[LDA] KN3 [R-3m]: elastic stiffness coefficient c44 = -0.81 GPa
[EAM (force field)] TiW₄ [#87]: elastic stiffness coefficient c44 = 140.0 GPa, polycrystalline Poisson's ratio ν (Hill average) = 0.277, polycrystalline P-wave velocity = 5.099 km s⁻¹, isotropic aggregate V_S = 2.834 km s⁻¹, Debye temperature Θ_D from the average sound velocity = 371.5 K
[PET-OMAD-S (machine-learned potential)] ordered In₀.₇₅Ga₀.₁₂₅Al₀.₁₂₅As [#160]: elastic stiffness coefficient c44 = 22.55 GPa, polycrystalline Poisson's ratio ν (Hill average) = 0.294, calculated Vickers hardness (empirical relation) = 3.938 GPa, polycrystalline P-wave velocity = 4.092 km s⁻¹, isotropic aggregate V_S = 2.209 km s⁻¹, Debye temperature Θ_D from the average sound velocity = 245.0 K
[PET-MAD-S 1.6 (machine-learned potential)] SrPdAuAg [I-4m2]: elastic stiffness coefficient c44 = 15.83 GPa, polycrystalline Poisson's ratio ν (Hill average) = 0.423, polycrystalline P-wave velocity = 2.938 km s⁻¹, isotropic aggregate V_S = 1.070 km s⁻¹, Debye temperature Θ_D from the average sound velocity = 131.9 K
[PET-OMat-S (machine-learned potential)] ordered GeS₀.₂Se₀.₄Te₀.₄ [#166]: elastic stiffness coefficient c44 = 43.86 GPa, polycrystalline Poisson's ratio ν (Hill average) = 0.266, polycrystalline P-wave velocity = 3.958 km s⁻¹, isotropic aggregate V_S = 2.236 km s⁻¹, Debye temperature Θ_D from the average sound velocity = 257.2 K
[PET-MAD-S 1.6 (machine-learned potential)] MgAu₂ZnAl [#156]: elastic stiffness coefficient c44 = 19.63 GPa, polycrystalline Poisson's ratio ν (Hill average) = 0.338, polycrystalline P-wave velocity = 3.854 km s⁻¹, isotropic aggregate V_S = 1.908 km s⁻¹, Debye temperature Θ_D from the average sound velocity = 243.1 K
[PBEsol] TaVAl₂ [#123]: elastic stiffness coefficient c44 = 120.1 GPa, ħω_p (directional average) = 4.728 eV, basal-plane Drude plasma energy ħω_p = 4.060 eV, c-axis Drude plasma frequency = 5.840 eV, ⟨ρλ⟩ (orientational average) = 11.44 10⁻¹⁶ Ω m², in-plane ρλ product = 13.39 10⁻¹⁶ Ω m²
[PET-OMAD-S (machine-learned potential)] MgPbP₂ [#122]: elastic stiffness coefficient c44 = 28.80 GPa, polycrystalline Poisson's ratio ν (Hill average) = 0.328, polycrystalline P-wave velocity = 4.089 km s⁻¹, isotropic aggregate V_S = 2.069 km s⁻¹, Debye temperature Θ_D from the average sound velocity = 232.4 K
[PBEsol] NbMo₂ [#123]: elastic stiffness coefficient c44 = 79.04 GPa, ħω_p (directional average) = 7.734 eV, basal-plane Drude plasma energy ħω_p = 7.870 eV, c-axis Drude plasma frequency = 7.455 eV, ⟨ρλ⟩ (orientational average) = 7.225 10⁻¹⁶ Ω m², in-plane ρλ product = 7.073 10⁻¹⁶ Ω m²
[SevenNet-0 (machine-learned potential)] ScZn2 [P-62m] (remark: doubtful: it relaxed to a cell whose proportions differ from the given one's by over 8%): elastic stiffness coefficient c44 = 23.60 GPa, polycrystalline Poisson's ratio ν (Hill average) = 0.385, polycrystalline P-wave velocity = 4.340 km s⁻¹, isotropic aggregate V_S = 1.878 km s⁻¹, Debye temperature Θ_D from the average sound velocity = 243.7 K
[PET-OMat-S+D3(BJ) (machine-learned potential)] ordered Cd₀.₆Hg₀.₄S₀.₈Te₀.₂ [#160]: elastic stiffness coefficient c44 = 11.56 GPa, polycrystalline Poisson's ratio ν (Hill average) = 0.383, polycrystalline P-wave velocity = 3.390 km s⁻¹, isotropic aggregate V_S = 1.474 km s⁻¹, Debye temperature Θ_D from the average sound velocity = 164.9 K
[PBEsol] Mo₃IrCuAl₃ [#156]: elastic stiffness coefficient c44 = 51.97 GPa, polycrystalline Poisson's ratio ν (Hill average) = 0.332, polycrystalline P-wave velocity = 5.550 km s⁻¹, isotropic aggregate V_S = 2.785 km s⁻¹, Debye temperature Θ_D from the average sound velocity = 373.7 K